Calculated properties

N-doped 2H-MoS2 (P63/mmc) with 2.08% of S sites substituted (7.7×10²⁰ cm⁻³), bulk layered compound, periodic impurities in the neutral charge state, lattice vectors from r2SCAN+rVV10 before doping, SOC off / HSE06 on r2SCAN+rVV10 geometries (remark: not checked against measurements; its carriers are neither clearly free nor bound) / doped-to-pristine valence band velocity ratio with band folding removed, at the level reached by one hole per dopant: 0.90 / unfolded VB spectral weight retention at the one-hole-per-dopant level: 50 % / share of the band on N in the valence band at the level that one hole per dopant would reach: 12 % / pristine-crystal projected weight of the VB on the substituted atom at the level one hole per dopant would reach: 0.7 %